According to rev-vdW-DF2, the transition state for diffusion of Si into the Al-terminated θ-CuAl2(001) surface (1.4 Si atoms/nm², between the most stable surface site and the most stable site 2.15–5 Å below the surface) (remark: the saddle leads to a state with a displaced host atom) has a height of Si above the clean surface's top atoms of -0.54 Å, a distance from Si to the nearest Cu of 2.37 Å, a distance from Si to the nearest Al of 2.54 Å and a Bader charge of Si of -1.64 e.